Relaxed structures from a DFT study of interstitial B at the 90° Shockley partial in Ge (Fd-3m)

They can include metastable forms and reference structures, such as a clean host or a free molecule. Learned potentials proposed many of the starting structures, and made any amorphous part.

The host after the guest has left (Ge576), relaxed in r2SCAN:
576
Lattice="19.6782 -19.7375 0.0104 21.9969 19.7375 -0.0297 0 0 16.0607" pbc="T T T"
Ge 20.511 -16.862 0.01
Ge 22.792 -16.025 0.008
Ge 22.698 -13.569 0.005
Ge 18.064 -12.742 0.004
Ge 24.977 -12.704 0.001
Ge 18.024 -10.271 0.002
Ge 24.944 -10.267 0
Ge 20.346 -9.454 0.002
Ge 20.371 -6.989 0.004
Ge 29.567 -6.272 0.013
Ge 22.696 -6.17 0.003
Ge 36.166 -3.75 0.03
Ge 15.825 -3.685 -0.001
Ge 22.801 -3.708 0.007
Ge 3.812 -2.884 0.015
Ge 18.197 -2.875 0.001
Ge 25.134 -2.886 0.007
Ge 18.517 -0.421 0.009
Ge 25.576 -0.446 -0.01
Ge 1.136 0.409 0.032
Ge 20.855 0.415 -0.003
Ge 28.286 2.763 -0.005
Ge 35.541 2.826 -0.013
Ge 21.16 2.867 0.002
Ge 14.358 3.024 0.012
Ge 30.708 3.558 -0.012
Ge 23.514 3.69 0.006
Ge 16.659 3.776 -0.001
Ge 30.687 6.065 -0.015
Ge 16.721 6.215 -0.005
Ge 23.617 6.152 -0.004
Ge 19.027 7.014 -0.008
Ge 25.964 6.951 0.001
Ge 25.986 9.425 -0.009
Ge 19.041 9.462 -0.011
Ge 28.319 10.243 -0.002
Ge 14.448 10.278 0.001
Ge 21.346 10.282 -0.017
Ge 14.404 12.728 0.028
Ge 21.302 12.74 -0.02
Ge 28.286 12.725 -0.014
Ge 23.61 13.557 -0.02
Ge 23.501 16.018 -0.018
Ge 18.79 16.832 0.005
Ge 29.705 -3.867 0.094
Ge 3.498 -0.417 0.082
Ge 7.948 0.446 0.068
Ge 32.054 -3.061 0.244
Ge 13.916 0.647 0.273
Ge 11.598 0.653 1.304
Ge 32.582 0.456 1.722
Ge 11.042 3.007 1.839
Ge 12.192 -6.087 1.937
Ge 12.224 -3.58 1.872
Ge 34.595 -3.171 1.898
Ge 34.786 -0.604 1.933
Ge 8.739 7.096 1.934
Ge 17.051 -16.856 2.014
Ge 19.347 -16.023 2.018
Ge 19.236 -13.566 2.013
Ge 26.142 -13.512 1.994
Ge 14.57 -12.734 2.01
Ge 21.538 -12.745 2.01
Ge 14.533 -10.255 2.002
Ge 21.493 -10.29 2.008
Ge 28.408 -10.205 1.978
Ge 23.794 -9.466 2.009
Ge 9.841 -9.445 2.014
Ge 16.863 -9.44 2.013
Ge 30.736 -9.423 2.002
Ge 16.881 -6.966 2.017
Ge 23.805 -7.024 2.012
Ge 30.769 -6.967 2.009
Ge 9.839 -6.934 2.003
Ge 19.222 -6.163 2.014
Ge 26.11 -6.228 2.003
Ge 33.021 -5.899 1.963
Ge 26.167 -3.796 2.012
Ge 5.021 -3.697 2.026
Ge 19.32 -3.697 2.02
Ge 21.668 -2.88 2.011
Ge 7.344 -2.832 2.037
Ge 14.668 -2.816 1.984
Ge 21.957 -0.426 2
Ge 17.482 0.428 2.035
Ge 24.333 0.387 1.958
Ge 39.362 0.415 1.985
Ge 24.675 2.839 1.999
Ge 32.008 2.84 1.985
Ge 4.276 2.89 2.01
Ge 17.719 2.887 2.009
Ge 27.086 3.605 1.997
Ge 20.044 3.706 2.007
Ge 34.334 3.699 1.983
Ge 6.523 3.778 1.975
Ge 13.273 3.902 1.992
Ge 27.147 6.094 1.994
Ge 20.148 6.164 1.998
Ge 34.245 6.167 1.985
Ge 13.3 6.311 2.002
Ge 29.515 6.881 2.012
Ge 22.47 6.989 1.998
Ge 15.605 7.052 2.001
Ge 29.517 9.397 1.998
Ge 15.602 9.489 2
Ge 22.498 9.452 1.992
Ge 17.897 10.301 1.989
Ge 24.822 10.268 1.992
Ge 17.829 12.748 1.977
Ge 24.79 12.737 1.989
Ge 20.127 13.556 1.982
Ge 27.111 13.57 1.991
Ge 20.005 16.008 1.976
Ge 22.297 16.844 1.982
Ge 22.01 19.308 1.995
Ge 28.481 -3.101 2.055
Ge 28.875 -0.708 2.103
Ge 15.17 -0.382 2.08
Ge 4.675 0.435 2.086
Ge 7.085 -0.359 2.194
Ge 31.056 -0.489 3.262
Ge 11.738 -0.356 3.605
Ge 36.133 -3.738 3.876
Ge 11.121 -2.766 3.906
Ge 35.885 0.362 3.916
Ge 9.891 3.86 3.86
Ge 9.878 6.286 3.918
Ge 14.391 12.786 3.942
Ge 18.772 16.84 3.932
Ge 20.519 -16.856 4.026
Ge 22.799 -16.015 4.027
Ge 15.746 -13.573 4.019
Ge 22.696 -13.564 4.019
Ge 18.063 -12.749 4.022
Ge 24.986 -12.731 4.013
Ge 11.008 -10.306 4.02
Ge 18.024 -10.281 4.018
Ge 24.943 -10.288 4.012
Ge 20.343 -9.465 4.018
Ge 27.239 -9.462 3.994
Ge 13.338 -9.43 4.003
Ge 20.366 -7.002 4.019
Ge 27.241 -7.037 4.008
Ge 13.346 -6.925 3.981
Ge 29.558 -6.285 4.015
Ge 22.684 -6.181 4.019
Ge 8.677 -6.064 4.021
Ge 15.708 -6.131 4.023
Ge 22.776 -3.723 4.019
Ge 15.778 -3.648 4.032
Ge 8.661 -3.541 4.017
Ge 3.782 -2.892 4.02
Ge 18.171 -2.864 4.029
Ge 25.096 -2.916 4.02
Ge 25.33 -0.458 4.004
Ge 3.473 -0.425 4.029
Ge 38.245 -0.433 3.98
Ge 27.663 0.299 3.98
Ge 1.145 0.417 4.009
Ge 20.852 0.413 4.034
Ge 28.213 2.729 4.02
Ge 35.527 2.842 3.981
Ge 14.296 2.913 3.976
Ge 21.167 2.867 4.01
Ge 7.627 3.017 4.01
Ge 16.607 3.72 4.01
Ge 23.521 3.688 3.997
Ge 37.843 3.691 3.993
Ge 30.685 5.982 4.022
Ge 16.699 6.179 4.005
Ge 23.628 6.156 3.997
Ge 33.014 6.922 4
Ge 19.011 6.991 4
Ge 25.977 6.96 3.991
Ge 12.166 7.081 4.005
Ge 19.03 9.445 3.99
Ge 26.005 9.442 3.991
Ge 12.154 9.506 4.011
Ge 14.439 10.324 3.98
Ge 21.336 10.27 3.997
Ge 28.345 10.275 3.993
Ge 21.291 12.729 3.987
Ge 28.336 12.776 3.99
Ge 23.597 13.547 3.99
Ge 16.687 13.56 3.994
Ge 23.479 16.006 3.985
Ge 29.549 -3.884 4.089
Ge 31.751 -2.838 4.076
Ge 18.483 -0.408 4.084
Ge 14.032 0.448 4.061
Ge 30.702 3.425 4.051
Ge 8.054 0.627 4.295
Ge 10.361 0.643 5.34
Ge 30.953 -0.914 5.602
Ge 10.927 2.985 5.867
Ge 17.039 -16.868 6.035
Ge 19.337 -16.033 6.036
Ge 19.233 -13.574 6.033
Ge 26.129 -13.514 6.035
Ge 21.534 -12.753 6.031
Ge 14.563 -12.74 6.024
Ge 14.529 -10.263 6.01
Ge 21.487 -10.299 6.028
Ge 28.389 -10.256 5.997
Ge 9.836 -9.453 6.027
Ge 23.787 -9.48 6.021
Ge 30.688 -9.456 6.03
Ge 16.86 -9.448 6.023
Ge 16.883 -6.978 6.021
Ge 23.791 -7.041 6.027
Ge 30.68 -7.036 6.037
Ge 9.838 -6.945 6.026
Ge 26.091 -6.25 6.021
Ge 19.222 -6.171 6.025
Ge 32.959 -6.201 6.002
Ge 12.185 -6.095 6.004
Ge 5.003 -3.72 6.015
Ge 19.323 -3.708 6.027
Ge 12.211 -3.59 5.983
Ge 21.667 -2.883 6.029
Ge 35.163 -2.926 5.979
Ge 7.305 -2.828 6.011
Ge 28.591 -0.687 5.999
Ge 34.898 -0.464 5.973
Ge 21.95 -0.429 6.034
Ge 24.275 0.408 6.017
Ge 39.395 0.407 5.978
Ge 4.276 2.894 6.024
Ge 17.706 2.878 6.021
Ge 24.642 2.855 6.012
Ge 27.031 3.644 5.994
Ge 13.237 3.749 5.991
Ge 20.041 3.697 6.014
Ge 34.337 3.669 6.021
Ge 6.525 3.789 6.039
Ge 27.125 6.12 6.001
Ge 34.243 6.143 6.006
Ge 13.271 6.198 5.996
Ge 20.146 6.16 6.007
Ge 29.489 6.909 5.996
Ge 8.736 7.049 5.953
Ge 15.567 7.026 5.997
Ge 22.473 6.977 6.006
Ge 22.498 9.44 6
Ge 29.506 9.412 5.996
Ge 15.577 9.483 5.992
Ge 17.887 10.264 5.993
Ge 24.822 10.252 6
Ge 17.851 12.708 5.983
Ge 24.782 12.722 5.994
Ge 27.101 13.549 5.994
Ge 20.133 13.558 5.991
Ge 19.978 16.011 5.956
Ge 22.284 16.842 5.978
Ge 22.063 19.314 5.998
Ge 26.087 -3.83 6.052
Ge 32.915 -3.758 6.065
Ge 28.366 -3.092 6.061
Ge 14.624 -2.816 6.067
Ge 6.804 -0.387 6.12
Ge 4.502 0.426 6.062
Ge 17.312 0.432 6.096
Ge 32.014 2.793 6.123
Ge 14.888 -0.346 6.201
Ge 32.666 0.433 6.558
Ge 10.225 -0.391 7.617
Ge 10.838 -2.806 7.913
Ge 9.892 3.84 7.907
Ge 20.519 -16.863 8.043
Ge 22.797 -16.023 8.042
Ge 15.741 -13.573 8.037
Ge 22.703 -13.565 8.037
Ge 18.058 -12.744 8.04
Ge 24.981 -12.698 8.035
Ge 11.005 -10.308 8.037
Ge 18.02 -10.276 8.036
Ge 24.95 -10.257 8.032
Ge 13.341 -9.46 8.019
Ge 20.34 -9.458 8.035
Ge 27.251 -9.438 8.007
Ge 13.37 -6.969 7.997
Ge 20.361 -6.995 8.039
Ge 27.267 -6.999 8.025
Ge 8.604 -6.152 8.029
Ge 15.724 -6.161 8.031
Ge 22.683 -6.176 8.037
Ge 29.577 -6.196 8.043
Ge 36.305 -3.796 7.977
Ge 8.514 -3.674 8.022
Ge 15.825 -3.689 8.035
Ge 3.802 -2.889 8.032
Ge 18.197 -2.878 8.039
Ge 18.512 -0.423 8.044
Ge 25.361 -0.438 8.022
Ge 38.337 -0.441 7.995
Ge 20.847 0.414 8.033
Ge 27.711 0.362 8.001
Ge 36.024 0.358 7.965
Ge 28.174 2.804 8.004
Ge 35.535 2.805 8.031
Ge 7.677 2.912 8.021
Ge 21.156 2.866 8.028
Ge 14.362 3.021 8.039
Ge 30.604 3.577 8.034
Ge 23.509 3.689 8.026
Ge 37.836 3.697 8.022
Ge 16.66 3.78 8.019
Ge 30.643 6.075 8.017
Ge 16.719 6.223 8.009
Ge 23.616 6.152 8.02
Ge 9.869 6.262 7.96
Ge 25.964 6.948 8.017
Ge 32.998 6.921 8.009
Ge 12.167 7.038 8
Ge 19.029 7.011 8.014
Ge 25.984 9.422 8.013
Ge 12.159 9.458 8.004
Ge 19.042 9.46 8.007
Ge 28.319 10.234 8.011
Ge 14.449 10.282 8.011
Ge 21.348 10.278 8.006
Ge 14.413 12.721 8.012
Ge 21.305 12.736 8
Ge 28.285 12.719 8.005
Ge 16.71 13.51 7.988
Ge 23.612 13.553 8.003
Ge 23.488 16.012 7.991
Ge 18.878 16.829 7.996
Ge 22.762 -3.714 8.053
Ge 29.603 -3.749 8.066
Ge 25.079 -2.894 8.055
Ge 3.509 -0.422 8.111
Ge 1.156 0.408 8.068
Ge 7.946 0.443 8.099
Ge 31.92 -2.956 8.152
Ge 13.923 0.644 8.301
Ge 32.559 -0.632 8.772
Ge 11.603 0.648 9.33
Ge 34.826 -0.637 9.84
Ge 12.222 -3.579 9.902
Ge 11.046 3 9.866
Ge 17.061 -16.861 10.044
Ge 19.352 -16.021 10.049
Ge 19.243 -13.563 10.043
Ge 26.129 -13.535 10.025
Ge 14.507 -12.804 10.041
Ge 21.543 -12.736 10.041
Ge 14.501 -10.305 10.034
Ge 21.503 -10.279 10.038
Ge 28.378 -10.256 10.008
Ge 16.839 -9.468 10.046
Ge 30.69 -9.501 10.022
Ge 9.836 -9.444 10.044
Ge 23.805 -9.446 10.04
Ge 30.679 -7.085 10.029
Ge 23.826 -6.995 10.041
Ge 9.837 -6.933 10.033
Ge 19.212 -6.173 10.05
Ge 26.135 -6.18 10.033
Ge 12.189 -6.085 9.968
Ge 26.215 -3.729 10.048
Ge 35.218 -3.039 10.019
Ge 14.667 -2.814 10.017
Ge 28.724 -0.472 10.022
Ge 24.275 0.404 10.044
Ge 39.387 0.412 10.013
Ge 4.272 2.877 10.041
Ge 17.72 2.895 10.038
Ge 24.646 2.853 10.039
Ge 34.175 3.513 10.018
Ge 27.043 3.637 10.043
Ge 20.048 3.706 10.04
Ge 6.514 3.761 10.007
Ge 13.276 3.897 10.02
Ge 34.163 6.039 10.014
Ge 27.127 6.118 10.032
Ge 20.149 6.165 10.028
Ge 13.304 6.3 10.028
Ge 29.488 6.917 10.044
Ge 15.608 7.046 10.021
Ge 22.474 6.986 10.029
Ge 8.719 7.061 9.963
Ge 22.497 9.45 10.022
Ge 29.504 9.419 10.027
Ge 15.606 9.475 10.016
Ge 17.903 10.28 10.017
Ge 24.823 10.262 10.021
Ge 17.858 12.721 10.01
Ge 24.788 12.732 10.018
Ge 20.146 13.549 10.011
Ge 27.109 13.563 10.016
Ge 20.039 15.998 10.005
Ge 22.317 16.836 10.009
Ge 22.027 19.3 10.025
Ge 16.868 -6.987 10.051
Ge 32.969 -6.295 10.08
Ge 32.955 -3.882 10.141
Ge 5.007 -3.704 10.053
Ge 19.312 -3.704 10.065
Ge 21.66 -2.881 10.067
Ge 28.527 -2.934 10.083
Ge 7.333 -2.836 10.066
Ge 15.174 -0.381 10.116
Ge 21.922 -0.423 10.06
Ge 4.671 0.424 10.122
Ge 17.487 0.433 10.073
Ge 31.695 2.766 10.098
Ge 7.082 -0.363 10.226
Ge 31.012 0.373 10.29
Ge 11.737 -0.357 11.634
Ge 11.116 -2.765 11.935
Ge 35.833 0.349 11.901
Ge 9.89 3.847 11.887
Ge 9.877 6.269 11.945
Ge 15.739 -13.587 12.041
Ge 22.696 -13.567 12.048
Ge 18.057 -12.752 12.046
Ge 24.981 -12.735 12.042
Ge 11.007 -10.309 12.047
Ge 18.026 -10.285 12.046
Ge 24.94 -10.291 12.041
Ge 20.347 -9.461 12.046
Ge 27.23 -9.471 12.022
Ge 13.333 -9.432 12.031
Ge 20.375 -6.998 12.049
Ge 27.231 -7.044 12.036
Ge 13.345 -6.926 12.01
Ge 29.541 -6.318 12.035
Ge 22.697 -6.169 12.05
Ge 36.327 -3.789 12.046
Ge 8.654 -3.54 12.046
Ge 38.218 -0.443 11.97
Ge 1.136 0.41 12.049
Ge 35.506 2.816 11.999
Ge 14.295 2.913 12.008
Ge 7.626 3.007 12.04
Ge 16.606 3.724 12.043
Ge 37.824 3.681 12.007
Ge 16.697 6.181 12.035
Ge 23.625 6.159 12.04
Ge 33.003 6.918 12.029
Ge 19.011 6.988 12.034
Ge 25.975 6.962 12.043
Ge 12.164 7.064 12.032
Ge 19.032 9.441 12.028
Ge 26.001 9.445 12.032
Ge 12.156 9.478 12.035
Ge 14.467 10.239 12.039
Ge 21.337 10.267 12.031
Ge 28.339 10.283 12.031
Ge 21.297 12.725 12.024
Ge 28.33 12.781 12.024
Ge 16.718 13.511 12.029
Ge 23.601 13.543 12.024
Ge 23.472 16 12.031
Ge 18.89 16.836 12.016
Ge 20.522 -16.862 12.056
Ge 22.798 -16.018 12.056
Ge 8.673 -6.062 12.051
Ge 15.705 -6.131 12.054
Ge 29.564 -3.914 12.067
Ge 22.812 -3.712 12.063
Ge 15.775 -3.647 12.066
Ge 31.792 -3.017 12.135
Ge 3.776 -2.901 12.059
Ge 18.165 -2.86 12.067
Ge 25.145 -2.891 12.07
Ge 3.466 -0.434 12.068
Ge 18.484 -0.403 12.132
Ge 25.368 -0.435 12.055
Ge 27.702 0.343 12.073
Ge 14.029 0.45 12.093
Ge 20.854 0.418 12.099
Ge 28.174 2.787 12.077
Ge 21.167 2.872 12.054
Ge 30.604 3.585 12.132
Ge 23.523 3.691 12.054
Ge 30.646 6.082 12.08
Ge 14.447 12.656 12.053
Ge 8.052 0.619 12.328
Ge 31.264 -0.643 12.487
Ge 10.36 0.639 13.372
Ge 29.066 -0.669 13.858
Ge 10.926 2.982 13.899
Ge 14.563 -12.742 14.045
Ge 14.53 -10.262 14.035
Ge 28.385 -10.268 14.021
Ge 23.803 -9.458 14.049
Ge 30.686 -9.475 14.046
Ge 16.862 -9.447 14.049
Ge 16.887 -6.976 14.049
Ge 26.131 -6.199 14.048
Ge 12.185 -6.091 14.032
Ge 12.207 -3.587 14.011
Ge 35.128 -2.967 14.014
Ge 7.304 -2.83 14.045
Ge 34.924 -0.495 13.983
Ge 39.336 0.399 14.003
Ge 13.234 3.749 14.025
Ge 34.328 3.662 14.033
Ge 34.244 6.14 14.032
Ge 13.27 6.198 14.03
Ge 20.143 6.163 14.046
Ge 8.734 7.04 13.978
Ge 15.574 7.003 14.048
Ge 22.47 6.98 14.046
Ge 22.496 9.443 14.039
Ge 29.501 9.439 14.046
Ge 17.892 10.258 14.038
Ge 24.82 10.255 14.04
Ge 17.861 12.701 14.032
Ge 24.781 12.723 14.033
Ge 27.1 13.55 14.033
Ge 20.138 13.556 14.03
Ge 22.294 16.841 14.048
Ge 22.024 19.31 14.03
Ge 17.035 -16.87 14.05
Ge 19.334 -16.034 14.058
Ge 19.234 -13.572 14.057
Ge 26.126 -13.52 14.063
Ge 21.538 -12.745 14.057
Ge 21.499 -10.286 14.056
Ge 9.838 -9.445 14.054
Ge 30.684 -7.061 14.056
Ge 23.823 -7.008 14.056
Ge 9.837 -6.94 14.054
Ge 32.982 -6.273 14.055
Ge 19.228 -6.167 14.053
Ge 32.885 -3.855 14.136
Ge 26.237 -3.761 14.083
Ge 5.001 -3.72 14.053
Ge 19.334 -3.703 14.056
Ge 28.574 -3.046 14.107
Ge 21.683 -2.878 14.061
Ge 14.618 -2.812 14.097
Ge 22.002 -0.427 14.086
Ge 4.499 0.423 14.094
Ge 17.303 0.437 14.133
Ge 24.354 0.401 14.095
Ge 32.653 0.371 14.122
Ge 32.013 2.782 14.062
Ge 4.274 2.89 14.053
Ge 17.703 2.883 14.056
Ge 24.661 2.856 14.069
Ge 27.051 3.642 14.086
Ge 20.037 3.702 14.054
Ge 6.524 3.784 14.067
Ge 27.13 6.122 14.061
Ge 29.48 6.949 14.067
Ge 15.59 9.448 14.055
Ge 19.996 16.011 14.056
Ge 6.802 -0.39 14.156
Ge 14.882 -0.343 14.235
Ge 10.226 -0.39 15.65
Ge 10.841 -2.805 15.944
Ge 9.893 3.845 15.938
Ge 27.246 -9.454 16.031
Ge 13.352 -9.447 16.045
Ge 13.375 -6.96 16.023
Ge 31.481 -0.678 15.951
Ge 38.275 -0.438 16.04
Ge 28.083 0.272 16.005
Ge 35.943 0.344 16.033
Ge 37.848 3.696 16.035
Ge 9.868 6.27 15.991
Ge 33.025 6.949 16.035
Ge 12.165 7.048 16.034
Ge 12.155 9.477 16.04
Ge 16.692 13.543 16.008
Ge 15.746 -13.566 16.059
Ge 11.015 -10.288 16.061
Ge 27.25 -7.025 16.053
Ge 8.607 -6.151 16.061
Ge 15.729 -6.155 16.058
Ge 8.518 -3.673 16.053
Ge 7.678 2.917 16.051
